DFT results

LAK on r2SCAN geometries run on low-density non-crystalline InGaZnO4 (mass density 5.53 g/cm³), H atom (neighbours Zn at 1.76 Å (which has 3 O), In at 1.94 Å (5 O); nearest O at 2.44 and 2.51 Å) at interstitial H (charge -1; as H on metal; nearest metals Zn at 1.8 Å, In at 1.9 Å, Zn at 2.5 Å, Ga at 2.8 Å and In at 3.1 Å) (remark: such values missed their lab check, which had only other elements; a learned potential made the glass; usually not the lowest form at this charge) finished: ²H quadrupolar coupling constant (C_Q) = -0.033 MHz, EFG asymmetry parameter η = 0.71